Calculated properties

ordered Hf$_{0.5}$Ti$_{0.5}$GeO$_{4}$ (space group I$\bar{4}$) by DFT-PBEsol (remark: doubtful) → m$_{e}$* 5.66 mₑ
vacancy-ordered double perovskite Br$_{6}$Cs$_{2}$Pd by DFT-PBEsol → m$_{e}$* 0.51 mₑ
GeMgO$_{2}$ (space group C2/m), at p = 10 GPa by rev-vdW-DF2 (remark: doubtful: the k-points may have missed a band edge, or a crossing of bands) → m$_{e}$* 0.53 mₑ
CaP$_{2}$Zn$_{2}$ (space group P$\bar{3}$m1), biaxially strained by +2% in the (0001) plane by DFT-PBEsol → m$_{e}$* 0.31 mₑ
GeSi3C4 (space group P3m1) by DFT-PBEsol → m$_{e}$* 0.35 mₑ
ordered SrHf$_{0.5}$Ti$_{0.5}$O$_{3}$ (space group Pmm2), biaxially strained by -1.2% in the (001) plane by DFT-PBEsol → m$_{e}$* 1.97 mₑ
vacancy-ordered double perovskite Cl$_{6}$Cs$_{2}$Te by DFT (r2SCAN) → m$_{e}$* 0.67 mₑ
AlBN2 (space group Pmm2), at 2 GPa by r2SCAN+D3(BJ) → m$_{e}$* 0.46 mₑ
CdI2-type HfS$_{2}$, biaxially strained by -1.5% in the (0001) plane by DFT (LDA) → m$_{e}$* 0.43 mₑ
HfO$_{4}$Sn (space group Pmma) by r2SCAN+D3(BJ)-ATM → m$_{e}$* 0.75 mₑ
AlGaO$_{3}$ (space group R$\bar{3}$c), fixed InAlO$_{3}$ cell by DFT (r2SCAN) → m$_{e}$* 0.29 mₑ
ordered Ge$_{0.1875}$Si$_{0.8125}$ (space group Cm), -2% strain applied along the [100] axis by AM05 (remark: doubtful) → m$_{e}$* 0.28 mₑ
GeO$_{6}$Si$_{2}$ (space group C2), +1% strain along [010], no Poisson relaxation by DFT-PBE → m$_{e}$* 0.55 mₑ
3R-AlCuO$_{2}$ by DFT-PBE → m$_{e}$* 0.65 mₑ
Zn4GeSi3As8 (space group P-4) by DFT (LDA) → m$_{e}$* 0.16 mₑ
ordered Ta$_{0.5}$Nb$_{0.5}$VO$_{5}$ (space group Pm), -1% strain applied along the [010] axis by revPBE → m$_{e}$* 2.07 mₑ